formula	theory	result
(10-14) Ru GB with S solute occupying the substitutional site with less free volume	DFT (r2SCAN)	average segregation energy per defect -2.18 eV; grain boundary formation energy 0.576 J/m^2; excess volume ΔV/A 0.512 Å; area-specific resistance 0.7053 fΩ m²
oxygen adlayer formed by exposing Zr(0001) to 1 langmuirs of O2 at 300 K	PET-MAD (a learned potential)	adsorption energy E_ads of the final O adatoms -6.76 eV; average O adsorption energy -7.02 eV
insertion GaH + H3Si–OH → H3Si–GaH–OH	CCSD(T) (PySCF, jul-cc-pV(D+d)Z)	binding energy of the pre-reaction complex 16.62 kJ/mol; barrier to insertion 62.26 kJ/mol; E(products) − E(reactants) -65.66 kJ/mol
S-decorated Σ3(112) GB in Mo (interstitial position 1)	r2SCAN (our DFT code, relaxing)	average segregation energy per defect -1.33 eV; excess volume ΔV/A 1.06 Å; area-specific resistance 1.394 fΩ m²